Calculated properties

Within GGA-PBEsol, the band of the Si-O stretch of OH bonded to Si (mixed with the bend of OH bonded to Si; motion of the slab's own bonds; the higher in wavenumber of 2 such; one mode per cell) at the reacting site after the step O-H* + SiMe3(OMe) → O-SiMe2(OMe)* + CH4 on amorphous SiO2 with a surface OH density of 4.1 nm⁻² (cell area 1.5 nm²) (remark: not checked against measurements; one small patch, and a learned potential made the glass; the product may have lower forms) is found to have an IR band intensity per simulation cell (electric field along the surface normal) of 89 km/mol.